DFT results

orthorhombic C4 O1 Ti5 (Immm) by MS-PBEl => mean density of states in a window of roughly ±0.2 eV centred on E<sub>F</sub> 0.249 states/eV per atom
hexagonal Cu4 Ge2 Ti3(10-10) surface (P-62m), 10.6 Å thick layer by r2SCAN+rVV10 => mean density of states in a window of roughly ±0.2 eV centred on E<sub>F</sub> 0.610 states/eV per atom
orthorhombic Mo3 V1(0 1 0) surface (Immm), 8.7 Å thick layer by r2SCAN+SOC (remark: doubtful) => mean density of states in a window of roughly ±0.2 eV centred on E<sub>F</sub> 0.733 states/eV per atom
tetragonal Hf2 Ir1(0 0 1) surface (I4/mmm), 10.4 Å thick layer by r2SCAN => mean density of states in a window of roughly ±0.2 eV centred on E<sub>F</sub> 0.815 states/eV per atom
C1 Zn1 Zr2, film, in (001) orientation,, thickness ≈ 9 Å, indices referred to the ordered cell, Cd substituted for the outermost Zn by r2SCAN => mean density of states in a window of roughly ±0.2 eV centred on E<sub>F</sub> 0.482 states/eV per atom
monoclinic In2 S1 Se1 Te1 (Cm), free-standing 2D crystal, 1 monolayer by rev-vdW-DF2 => mean density of states in a window of roughly ±0.2 eV centred on E<sub>F</sub> 0.135 states/eV per atom
orthorhombic Ge2 Zn2 Zr1(0 0 1) surface (Cmcm), 7.6 Å thick layer by MS-B86bl => mean density of states in a window of roughly ±0.2 eV centred on E<sub>F</sub> 0.429 states/eV per atom
tetragonal Sb1 Ti3(1 0 1) surface (I4/mcm), 7.0 Å thick layer by PBEsol => mean density of states in a window of roughly ±0.2 eV centred on E<sub>F</sub> 1.229 states/eV per atom
hexagonal Cu4 Ga2 Sc1 Zr1(11-20) surface (P-6m2), 8.3 Å thick layer by BEEF-vdW => mean density of states in a window of roughly ±0.2 eV centred on E<sub>F</sub> 0.816 states/eV per atom
tetragonal B1 Ca1 Ru1(1 0 1) surface (P4/nmm), 10.6 Å thick layer by r2SCAN+SOC => mean density of states in a window of roughly ±0.2 eV centred on E<sub>F</sub> 0.474 states/eV per atom
ScHfAg (Pnma), (100) surface, 9.5 Å film by WC => mean density of states in a window of roughly ±0.2 eV centred on E<sub>F</sub> 1.184 states/eV per atom
Co1 Ga3 Zr2, film, in (10-10) orientation,, thickness ≈ 9 Å, indices referred to the ordered cell, Sn substituted for the outermost Ga by r2SCAN => mean density of states in a window of roughly ±0.2 eV centred on E<sub>F</sub> 0.841 states/eV per atom
Pd5Ag (Cmmm), (010) surface, 11.7 Å film by PBEsol => mean density of states in a window of roughly ±0.2 eV centred on E<sub>F</sub> 1.489 states/eV per atom
monoclinic Mn1 Mo2 V6(0 0 1) surface (C2/m), 18.9 Å thick layer by r2SCAN => mean density of states in a window of roughly ±0.2 eV centred on E<sub>F</sub> 1.011 states/eV per atom
Zr3Fe2Cu (P4/mmm), (110) surface, 8.8 Å film by r2SCAN => mean density of states in a window of roughly ±0.2 eV centred on E<sub>F</sub> 0.763 states/eV per atom
monoclinic Ca1 Pt1 Si1(0 1 0) surface (P2<sub>1</sub>/c), 8.6 Å thick layer by PBEsol => mean density of states in a window of roughly ±0.2 eV centred on E<sub>F</sub> 0.476 states/eV per atom